{"formula": "hydroxylated α-cristobalite SiO2(101) (single silanols, 4.9 OH/nm²)", "case": "band of the O-H stretch of weakly hydrogen-bonded OH bonded to Si (one mode per cell) at the reacting site before the step O-HfCl3* + iPrOH → O-HfCl2(OiPr)* + HCl (earlier: HfCl4 binds at O-H and loses Cl as HCl), cell area 1.6 nm²", "xc": "r2SCAN+rVV10", "remark": "such values missed their lab check in r2SCAN+rVV10; rough for a hydrogen-bonded group", "anharmonic vibrational frequency in the Morse approximation [cm-1]": 3591}
{"formula": "β-Si3N4(0001) with 6.0 NH2/nm² and 6.0 NH/nm²", "case": "band of the free N-H stretch of hydrogen-bonded NH2 bonded to Si (the lower in wavenumber of 2 such; one mode per cell) at the reacting site before the step N-H* + N-Hf(NH2)3* → (N)2Hf(NH2)2* + NH3 (earlier: HfCl4 binds at N-H and loses Cl as HCl, then NH3 replaces the grafted group's Cl with NH2, releasing HCl (three times)), cell area 1.5 nm²", "xc": "r2SCAN+rVV10", "remark": "such values missed their lab check in r2SCAN+rVV10; rough for a hydrogen-bonded group", "anharmonic vibrational frequency in the Morse approximation [cm-1]": 3363}